## Sb2OSSe in C2/m
rVV10 results
electron effective mass: 0.27 mₑ

## PH4Br in P4/nmm
TASK results
electron effective mass: 0.53 mₑ

## TiSnPtSe₆ in P312, sheet, 2 layers
rVV10 results
electron effective mass: 0.84 mₑ

## Y₂ScH₃I₆ in Cm
HSE06+D3(BJ) results
remark: doubtful
electron effective mass: 0.93 mₑ